Crystal & Case & Functional & Remark & Result \\
\hline
SiH$_{3}$Cl* → SiH$_{3}$* + Cl* elementary reaction on Si-terminated IrSi ((011) facet, axes b < a < c) with an Si precoverage of 7.6 per nm² & 1.57 nm² cell & r²SCAN+rVV10//rev-vdW-DF2 & the same calculation in rev-vdW-DF2 missed its lab check on clean surfaces' barriers; the surface itself rearranges & reverse barrier height, E$_{b}$,rev, from products at infinite separation on the surface 1.73 eV \\
ruthenium thermal ALD on the Ru(0001) surface by alternating RuH$_{2}$(PF$_{3}$)$_{4}$ and H$_{2}$O pulses & doses: 10 Pa for 2 s then 100 Pa for 10 s, with 5 s purges & a mean-field microkinetic model on rev-vdW-DF2 (worse than guessing on published processes) & this model missed its lab check; unlimited, CVD-like growth from an endless supply of gas & net growth per cycle of ruthenium at a deposition temperature of 100 °C 0.21 atoms/nm² \\